1. amorphous Si3N4 with 4.3 NH2 and 4.3 NH per nm², reaction Mo(CO)6 → Mo(CO)5* + CO at a full inhibitor layer of butyltrihydroxysilane (bound by Si(nBu)(OH)3 + NH2* → SiC4H11O3* + NH3; 3.4 per nm²), 1.16 nm² cell: r²SCAN+rVV10 (remark: not checked against measurements; from a constrained structure, not a true saddle; its edge-sharing tetrahedra may be unusually reactive; one patch of a glass that a learned potential made; the slab has a lower form) transition-state level, with the zero of energy at the separated reactants 3.62 eV, barrier height measured from the adsorbed state 4.11 eV, transition-state energy difference between the inhibited and uninhibited surfaces (inhibited − uninhibited, each at its best site) 3.08 eV
2. pristine Ru(0001), reaction Ru(EtCp)(NC4H4) → Ru(EtCp)* + NC4H4* (Ru(EtCp)(NC4H4) = (ethylcyclopentadienyl)(pyrrolyl)ruthenium) at a full inhibitor layer of aniline (bound by aniline → C6H6N* + ½ H2; 1.9 per nm²), less one molecule per cell,, 1.57 nm² cell: optB88-vdW//r²SCAN+rVV10 (remark: not checked against measurements) transition-state level, with the zero of energy at the separated reactants -2.54 eV, barrier height measured from the adsorbed state 0.72 eV, transition-state energy difference between the inhibited and uninhibited surfaces (inhibited − uninhibited, each at its best site) 0.60 eV, energy change of reaction from isolated reactants to adsorbed products -2.71 eV
3. amorphous SiO2 with 4.1×10¹⁴ OH/cm², reaction [C11H19O2]* + Hf(NMe2)4 → NMe2* + [C11H19O2]Hf(NMe2)3* (Hf(NMe2)4 = tetrakis(dimethylamido)hafnium) at a full inhibitor layer of 2,2,6,6-tetramethyl-3,5-heptanedione (enol) (bound by Hthd + OH* → C11H19O2* + H2O; 1.4 per nm²), less one molecule per cell,, 1.45 nm² cell: rev-vdW-DF2//r²SCAN+rVV10 (remark: not checked against measurements; from a constrained structure, not a true saddle; one patch of a glass that a learned potential made; the slab has a lower form) transition-state level, with the zero of energy at the separated reactants 1.12 eV, barrier height measured from the adsorbed state 2.07 eV